First-principles data

CaZnF₄ (112) on K₂Se₃ (110)
functional: r2SCAN+rVV10 with HSE06 band edges
valence offset (film less substrate): -4.77 eV
conduction offset (film less substrate): 1.57 eV

Ag (110)/SnSe (100) [Pnma]
functional: r2SCAN+rVV10
remark: this method failed a lab check: work of separation
work of separation: 0.915 J/m²

bilayer with BiOCl on top of HfS₂
functional: r2SCAN+rVV10
binding energy: 12.3 meV/Å²
spacing: 3.27 Å
interface dipole: -0.0568 eV

Ga₄GeO₈ (201̄)/MoSe₂ (0001)
functional: r2SCAN+rVV10
work of separation: 0.243 J/m²
shortest distance across: 3.02 Å
interface dipole: 0.669 eV